[WO2Cl(OH)3]2- (solvent: water), singlet state, distorted octahedral geometry / ωB97M-V/SMD//B3LYP-D4 with no outer waters / highest occupied orbital eigenvalue ε_H -9.392 eV / lowest unoccupied MO energy (orbital may be spatially diffuse) 0.913 eV / continuum solvation free energy ΔG_solv -834.6 kJ/mol / dipole moment about the center of mass 3.25 D
water-solvated [Ti(C10H12N2O8)(H2O)] complex, distorted pentagonal bipyramidal, singlet, ligand bound by 2 amine N and 4 carboxyl O; ligand, in any protonation state: ethylenediaminetetraacetate / ωB97M-V/SMD//B3LYP-D4 with no outer waters / highest occupied orbital eigenvalue ε_H -10.547 eV / lowest unoccupied MO energy (orbital may be spatially diffuse) -0.609 eV / continuum solvation free energy ΔG_solv -186.5 kJ/mol / molecular dipole moment 9.60 D
[Ce(C4H4O6)(H2O)6]⁺ in aqueous solution, dodecahedral, doublet, ligand bound by 2 carboxyl O, protonated at alcohol O ×2; ligand, in any protonation state: L-tartrate / ωB97M-V/SMD//B3LYP-D4 with no outer waters / highest occupied orbital eigenvalue ε_H -8.999 eV / lowest unoccupied MO energy (orbital may be spatially diffuse) 0.340 eV / continuum solvation free energy ΔG_solv -532.6 kJ/mol / dipole moment about the center of mass 25.90 D
[GeF2(OH)3]− in water, trigonal bipyramidal, spin multiplicity 1 / ωB97M-V/SMD//B3LYP-D4 with no outer waters / highest occupied orbital eigenvalue ε_H -11.155 eV / lowest unoccupied MO energy (orbital may be spatially diffuse) 0.703 eV / continuum solvation free energy ΔG_solv -270.7 kJ/mol / dipole moment about the center of mass 5.33 D